Simulation summary

Within LAK on r²SCAN geometries, a Ga atom (neighbours O at 1.86, 1.93, 1.93 and 1.99 Å; nearest metal Ga at 2.90 Å; 1.85 Å from the defect) at an O vacancy (charge +1; the missing O was bonded to 3 Ga; nearest metals Ga at 1.8 Å, Ga at 1.8 Å, Ga at 2.8 Å, Ga at 3.1 Å and Ga at 3.6 Å) in non-crystalline Ga<sub>2</sub>O<sub>3</sub> (remark: not checked against measurements; a learned potential made the glass; the isotropic part lacks core polarization; this form is never the stable one in HSE06) is found to have an isotropic ⁶⁹Ga hyperfine coupling of 820 MHz, a principal ⁶⁹Ga hyperfine value (smallest in size) of 785 MHz, a principal ⁶⁹Ga hyperfine value (middle in size) of 786 MHz and a principal ⁶⁹Ga hyperfine value (largest in size) of 889 MHz.

A Ga atom (neighbours O at 1.80, 1.81 and 1.85 Å; nearest metal In at 3.01 Å; 1.34 Å from the defect) at an O vacancy (charge +1; the missing O was bonded to 2 In and 1 Ga; nearest metals Ga at 1.3 Å, In at 1.9 Å, In at 2.7 Å, Ga at 3.3 Å and Zn at 3.6 Å) in amorphous InGaZnO4 of low density (5.53 g/cm³) was studied in LAK on r²SCAN geometries (remark: not checked against measurements; a learned potential made the glass; the isotropic part lacks core polarization; this form is never the stable one in HSE06), where its isotropic ⁶⁹Ga hyperfine coupling equals 859 MHz, its principal ⁶⁹Ga hyperfine value (smallest in size) equals 801 MHz, its principal ⁶⁹Ga hyperfine value (middle in size) equals 804 MHz and its principal ⁶⁹Ga hyperfine value (largest in size) equals 972 MHz.

A Ga atom (neighbours O at 1.83, 1.83, 1.85 and 1.87 Å; nearest metal Ga at 2.77 Å; 4.59 Å from the defect) at an O vacancy (charge +1; the missing O was bonded to 2 Ga and 1 Zn; nearest metals Ga at 1.8 Å, Zn at 2.0 Å, Ga at 2.7 Å, Ga at 3.5 Å and Ga at 3.6 Å) in amorphous Ga-Zn oxide (Ga:Zn = 1:1) was studied in HSE06 on r²SCAN geometries (remark: not checked against measurements; a learned potential made the glass; this method's Ga and In couplings were 30 to 70% too small in two measured radicals; the isotropic part lacks core polarization; this form is never the stable one in HSE06), where its isotropic ⁶⁹Ga hyperfine coupling equals 18.0 MHz, its principal ⁶⁹Ga hyperfine value (smallest in size) equals 16.8 MHz, its principal ⁶⁹Ga hyperfine value (middle in size) equals 17.2 MHz and its principal ⁶⁹Ga hyperfine value (largest in size) equals 20.1 MHz.

A Ga atom (neighbours O at 1.88, 1.91, 1.96 and 2.04 Å; H at 1.71 Å; nearest metal Ga at 2.89 Å; 1.71 Å from the defect) at an O vacancy holding one H (charge 0; as H on metal; the missing O was bonded to 3 Ga; nearest metals Ga at 1.7 Å, Ga at 1.9 Å, Ga at 2.1 Å, Ga at 3.4 Å and Ga at 3.5 Å) in amorphous oxide of Ga and Zn in the atomic ratio 5:1 was studied in DFT-r2SCAN (remark: not checked against measurements; a learned potential made the glass; it may ionize in a larger cell; this method's Ga and In couplings were 30 to 70% too small in two measured radicals; the isotropic part lacks core polarization; this form is never the stable one in HSE06), where its isotropic ⁶⁹Ga hyperfine coupling equals 744 MHz, its principal ⁶⁹Ga hyperfine value (smallest in size) equals 711 MHz, its principal ⁶⁹Ga hyperfine value (middle in size) equals 714 MHz and its principal ⁶⁹Ga hyperfine value (largest in size) equals 808 MHz.

Within DFT-r2SCAN, a Ga atom (neighbours O at 1.83, 1.85, 1.95 and 1.96 Å; nearest metal Zn at 2.91 Å; 7.13 Å from the defect) at an O vacancy holding one H (charge 0; as H on metal; the missing O was bonded to 2 Ga and 1 Zn; nearest metals Ga at 1.9 Å, Zn at 1.9 Å, Ga at 2.5 Å, Ga at 3.2 Å and In at 3.4 Å) in amorphous In-Ga-Zn-O (In:Ga:Zn = 1:3:2) (remark: not checked against measurements; a learned potential made the glass; this method's Ga and In couplings were 30 to 70% too small in two measured radicals; the isotropic part lacks core polarization; this form is never the stable one in HSE06) is found to have an isotropic ⁶⁹Ga hyperfine coupling of 47.6 MHz, a principal ⁶⁹Ga hyperfine value (smallest in size) of 46.2 MHz, a principal ⁶⁹Ga hyperfine value (middle in size) of 46.4 MHz and a principal ⁶⁹Ga hyperfine value (largest in size) of 50.3 MHz.